Simulation summary

compound & symmetry & theory & result \\
\hline
NaAgWO4 & P2_1 & at 0 K, r2SCAN & maximum clamped Pockels coefficient r^S 21.78 pm/V; clamped n³r along the optimal direction 180.4 pm/V; maximum clamped n³r/ε (ε along the applied field) 11.34 pm/V \\
AgGaSiSe4 & I-4 & at 0 K, r2SCAN & maximum clamped Pockels coefficient r^S 4.56 pm/V; maximum n³r (clamped) 81.0 pm/V; maximum clamped electro-optic figure of merit n³r/ε (ε along the field) 8.64 pm/V \\
Y2Ti2O7 & P2_1 & at 0 K, r2SCAN & maximum clamped Pockels coefficient r^S 12.11 pm/V; clamped n³r along the optimal direction 137.2 pm/V; maximum clamped n³r/ε (ε along the applied field) 4.64 pm/V \\
In3AlSe6 & Pm & at 0 K, r2SCAN+rVV10 & maximum clamped Pockels coefficient r^S 8.57 pm/V; maximum n³r (clamped) 144.0 pm/V; maximum clamped electro-optic figure of merit n³r/ε (ε along the field) 17.99 pm/V \\
BeVO2(PO4) & P1 & at 0 K, LDA & maximum clamped Pockels coefficient r^S 8.04 pm/V; maximum n³r (clamped) 50.5 pm/V; maximum clamped n³r/ε (ε along the applied field) 7.81 pm/V \\
AlTeI & P6_3mc & at 0 K, r2SCAN+rVV10 & maximum clamped Pockels coefficient r^S 2.45 pm/V; maximum n³r (clamped) 28.8 pm/V; maximum clamped electro-optic figure of merit n³r/ε (ε along the field) 3.79 pm/V \\
K2AgNbO4 & Amm2 & at 0 K, r2SCAN+rVV10 & maximum clamped Pockels coefficient r^S 61.66 pm/V; maximum n³r (clamped) 541.0 pm/V; maximum clamped electro-optic figure of merit n³r/ε (ε along the field) 11.24 pm/V \\
NaPbF3 & R3c & at 0 K, r2SCAN & maximum clamped Pockels coefficient r^S 9.84 pm/V; clamped n³r along the optimal direction 43.9 pm/V; maximum clamped n³r/ε (ε along the applied field) 3.15 pm/V \\
CsHf(OH)5 & Cm & at 0 K, r2SCAN & maximum clamped Pockels coefficient r^S 5.48 pm/V; clamped n³r along the optimal direction 26.5 pm/V; maximum clamped n³r/ε (ε along the applied field) 2.89 pm/V \\
Cs2ZnSiO4 & I-4 & at 0 K, LDA & maximum clamped Pockels coefficient r^S 2.62 pm/V; maximum n³r (clamped) 16.7 pm/V; maximum clamped n³r/ε (ε along the applied field) 1.27 pm/V \\
NaAlF4 & Cmcm & at 0 K, the Pockels tensor & maximum clamped Pockels coefficient r^S 0.00 pm/V; maximum clamped n³r/ε (ε along the applied field) 0.00 pm/V; clamped n³r along the optimal direction 0.0 pm/V \\
RbBaLaTi3O9 & Pmn21 & at 0 K, r2SCAN & maximum clamped Pockels coefficient r^S 85.15 pm/V; clamped n³r along the optimal direction 1074.9 pm/V; maximum clamped n³r/ε (ε along the applied field) 8.05 pm/V \\
Na2Ta2O5F2 & Cm & at 0 K, r2SCAN & maximum clamped Pockels coefficient r^S 16.69 pm/V; clamped n³r along the optimal direction 130.6 pm/V; maximum clamped n³r/ε (ε along the applied field) 2.70 pm/V \\
beta-Ag2HgI4 & - & at 0 K, r2SCAN+rVV10 & maximum clamped Pockels coefficient r^S 14.39 pm/V; maximum n³r (clamped) 172.8 pm/V; maximum clamped electro-optic figure of merit n³r/ε (ε along the field) 19.44 pm/V \\
KSrH3 & R3c & at 0 K, r2SCAN & maximum clamped Pockels coefficient r^S 2.55 pm/V; clamped n³r along the optimal direction 11.8 pm/V; maximum clamped n³r/ε (ε along the applied field) 0.92 pm/V \\
CaYAlO4 & I4mm & at 0 K, r2SCAN+rVV10 & maximum clamped Pockels coefficient r^S 2.70 pm/V; clamped n³r along the optimal direction 20.8 pm/V; maximum clamped n³r/ε (ε along the applied field) 1.36 pm/V \\
BiVO4 & Pmn2_1 & at 0 K, PBEsol & maximum clamped Pockels coefficient r^S 14.82 pm/V; maximum n³r (clamped) 179.9 pm/V; maximum clamped n³r/ε (ε along the applied field) 5.61 pm/V \\
Rb2PbGeBr6 & Pc & at 0 K, r2SCAN & maximum clamped Pockels coefficient r^S 98.02 pm/V; maximum n³r (clamped) 865.3 pm/V; maximum clamped electro-optic figure of merit n³r/ε (ε along the field) 31.82 pm/V \\
CsGeIO6 & P312 & at 0 K, r2SCAN & maximum clamped Pockels coefficient r^S 0.70 pm/V; maximum clamped n³r/ε (ε along the applied field) 0.46 pm/V; clamped n³r along the optimal direction 3.8 pm/V \\
LiInSnSe4 & I-4 & at 0 K, r2SCAN+rVV10 & maximum clamped Pockels coefficient r^S 5.77 pm/V; maximum n³r (clamped) 85.1 pm/V; maximum clamped electro-optic figure of merit n³r/ε (ε along the field) 9.76 pm/V \\
defect chalcopyrite CdGa2Se4 & I-4 & at 0 K, r2SCAN & maximum clamped Pockels coefficient r^S 4.49 pm/V; clamped n³r along the optimal direction 75.4 pm/V; maximum clamped n³r/ε (ε along the applied field) 7.69 pm/V \\
NaSrP & P-62m & at 0 K, r2SCAN & maximum clamped Pockels coefficient r^S 2.80 pm/V; maximum n³r (clamped) 49.0 pm/V; maximum clamped electro-optic figure of merit n³r/ε (ε along the field) 3.14 pm/V \\
LaSbO2Cl2 & Cm & at 0 K, r2SCAN & maximum clamped Pockels coefficient r^S 9.89 pm/V; clamped n³r along the optimal direction 96.8 pm/V; maximum clamped n³r/ε (ε along the applied field) 5.99 pm/V \\
Ba2ZnCl6 & P-62m & at 0 K, r2SCAN+rVV10 & maximum clamped Pockels coefficient r^S 1.63 pm/V; maximum n³r (clamped) 9.1 pm/V; maximum clamped electro-optic figure of merit n³r/ε (ε along the field) 1.10 pm/V \\